DFT results

formula; system; functional; remark; greatest force pulling the departing fragment back [eV/Å]; rise of the departing fragment at the greatest force [Å]
amorphous HfO2 with 6.7 OH per nm², then modified (added HF: 1.7 per nm²); recoil ejection of HfF(OH) from the surface, HfF(OH) launched outward along the surface normal with 10.69 eV, all its atoms at one velocity, 4 Hf-O surface bonds, Hf 2.06 Å below the highest atom, 1.19 nm² cell at 0 K, single run, the outgoing fragment being the kicked atoms with any ligands still hanging on, minus any that broke away; r2SCAN molecular dynamics; "may be off, as the trajectory didn't conserve energy well; a learned potential made the glass"; 7.21; 1.09